DFT results

formula & case & functional & remark & result \\
\hline
amorphous In-Ga oxide (In:Ga = 1:2) & O atom (bonded to 3 Ga; to 4 Ga without the defect; 3.40 Å from the defect) at interstitial H (charge -1; as H on metal; nearest metals In at 1.7 Å, In at 2.3 Å, Ga at 3.0 Å, In at 3.1 Å and Ga at 3.1 Å) & DFT-r2SCAN & not checked against measurements; a learned potential made the glass; usually not the lowest form at this charge; without the cell's charged background, about 0.2 eV higher per unit of positive charge; with the core hole its sign may differ & O 1s binding energy shift in the initial-state approximation, relative to the O mean in the pristine film 0.99 eV; initial-state O 1s core-level binding energy shift relative to the same atom in the defect-free structure -0.11 eV \\
Si(100)-(2×1), with one Br on each dimer atom & etch step (*Si)2(*SiBr)SiBr + H2O(g) + H2O(g) → (*Si)2(*SiBr)Si(OH) + HBr(g) + H2O(g) (H2O replacing Br, with a second H2O as the proton's relay), 1.18 nm² cell & r2SCAN+rVV10 & not checked against measurements & combined adsorption energy E_ads of both molecules in the pre-reaction complex (negative if favourable) -0.63 eV; E(separated products) − E(separated reactants) 0.12 eV; reaction energy before product desorption (relative to isolated reactants) -0.72 eV; total desorption energy of the two gaseous products 0.84 eV \\
antipolar o-Hf0.5Zr0.5O2 (Pbca) with Sn substituted at 6.25% of the cation sites & epitaxially strained to the (001) plane of the polar phase at 0% biaxial strain, in its own lowest-energy orientation, single Hf15Zr15Sn2O64 SQS & HSE06 on r2SCAN+rVV10 geometries & not checked against measurements & relative energy with respect to the ferroelectric Pca2_1 film -5.6 meV per formula unit \\
amorphous InGaZnO4 (cooled at 3 K/ps) & In atom (with a share of the trapped electrons; neighbours O at 2.19, 2.19, 2.37 and 2.38 Å; nearest metal Ga at 2.64 Å; 4.89 Å from the defect) at an O vacancy holding one H (charge -1; as H on metal; the missing O was bonded to 1 In, 1 Ga and 1 Zn; nearest metals Zn at 1.7 Å, In at 2.0 Å, Ga at 2.6 Å, Ga at 3.4 Å and Ga at 3.6 Å) & DFT-r2SCAN & a learned potential made the glass; metals trap two of the electrons, and in HSE06 such forms are almost never as stable as charge +1 & increase in s-electron count within the atomic sphere relative to the same atom without the defect 0.17 \\
β-phase Si3N4 (0001) surface functionalized with NH2 at 6.0 groups/nm² and NH at 6.0 groups/nm² & etch step (*N)2(*NH)SnF + HF(g) + H2O(g) → (*N)2SnF2···*NH2 + H2O(g) (HF adding across the Sn-N back bond (to *NH), with H2O as the proton's relay; Sn in place of the reacting Si atom), periodic slab with a lateral area of 1.50 nm² & RPBE//r2SCAN+rVV10 & not checked against measurements & combined adsorption energy E_ads of both molecules in the pre-reaction complex (negative if favourable) -0.66 eV \\
restructured form of adsorbate-free C54-TiSi2(001) after adsorbing 15.3 F per nm² & removal of one surface atom as TiF4(g), lateral cell area of 1.57 nm² & rev-vdW-DF2//r2SCAN+rVV10 & not checked against measurements; a rebuilt layer, which a real surface needn't reach; an upper bound & lowest-energy removal cost among the sites examined, any ligands taken off the surface 3.50 eV \\
the gas-phase abstraction Ru(dmbd)(CO)3 + O → Ru(CH3C(CH2)C(CH2)CH2)(CO)3 + OH & dmbd: 2,3-dimethylbutadiene & ωB97X-D3(BJ) & - & C–H interatomic distance for the bond that reacts in the first reactant 1.10 Å; Mayer bond order of the first reactant's reacting carbon–hydrogen bond 0.96; Ru Hirshfeld charge (first reactant) 0.29 e; Hirshfeld charge of the reaction-site C atom in the first reactant -0.11 e \\
tetragonal-phase ZrO2 with space group P42/nmc & epitaxially strained to the (011) plane of the polar phase at +1% biaxial strain, in its own lowest-energy orientation & HSE06 on r2SCAN+rVV10 geometries & the same calculation in r2SCAN+rVV10 missed its lab check & relative energy with respect to the ferroelectric Pca2_1 film 42.1 meV per formula unit \\